First-principles data

At the MPB, on r²SCAN with the gap of HSE06 level, orthorhombic Cu2ZnIn2S5 [C2221, no. 20] shows a min. pitch of two adjacent waveguides operating at 1310 nm of 1245 nm.
According to MPB, on r²SCAN with the gap of HSE06, monoclinic Sc2Se2S [C2/m, no. 12] has a min. pitch of two adjacent waveguides operating at 1310 nm of 1141 nm.
At the MPB, on r²SCAN with the gap of HSE06 level, LiBC [P63/mmc] shows a min. pitch of two adjacent waveguides operating at 1310 nm of 905 nm.